First-principles data

r2SCAN+rVV10 with HSE06 band edges predicts that hexagonal boron nitride (0001) covered by cubic lithium chloride (100) has a barrier height for holes going from LiCl to BN of -1.21 eV and a barrier height for electrons going from BN to LiCl of 1.16 eV.
r2SCAN+rVV10 with HSE06 band edges gives hexagonal molybdenum disulfide (0001) covered by hexagonal cadmium selenide (0001)A, fit 2 a barrier height for holes going from CdSe to MoS2 of -0.621 eV and a barrier height for electrons going from MoS2 to CdSe of -0.610 eV.
r2SCAN+rVV10 with HSE06 band edges predicts that orthorhombic lanthanum gallate (100) covered by tetragonal HgCdTe2(100) [zincblende (110)] has a barrier height for holes going from HgCdTe2 to LaGaO3 of 2.68 eV and a barrier height for electrons going from LaGaO3 to HgCdTe2 of -2.39 eV.
r2SCAN+rVV10 with HSE06 band edges predicts that P-3m1 SrMg2Sb2(0001) on R-3m Sb2Te2Se(0001) has a barrier height for holes going from SrMg2Sb2 to Sb2Te2Se of 0.389 eV and a barrier height for electrons going from Sb2Te2Se to SrMg2Sb2 of 1.48 eV.
r2SCAN+rVV10 with HSE06 band edges predicts that trigonal Ag2BaS2(0001) covered by rhombohedral RbPrSe2(0001) (remark: 4f levels left out) has a barrier height for holes going from RbPrSe2 to Ag2BaS2 of -0.538 eV and a barrier height for electrons going from Ag2BaS2 to RbPrSe2 of -0.0103 eV.
r2SCAN+rVV10 with HSE06 band edges predicts that cubic germanium(100) covered by cubic cesium fluoride (100), fit 4 has a barrier height for holes going from CsF to Ge of -4.35 eV and a barrier height for electrons going from Ge to CsF of 2.33 eV.
r2SCAN+rVV10 with HSE06 band edges predicts that brownmillerite-type dicalcium aluminate (010) covered by monoclinic scandium tantalate (010) has a barrier height for holes going from ScTaO4 to Ca2Al2O5 of -1.13 eV and a barrier height for electrons going from Ca2Al2O5 to ScTaO4 of -0.625 eV.
r2SCAN+rVV10 with HSE06 band edges gives cubic aluminum arsenide (110) covered by hexagonal molybdenum disulfide (0001) a barrier height for holes going from MoS2 to AlAs of 0.0521 eV and a barrier height for electrons going from AlAs to MoS2 of -0.482 eV.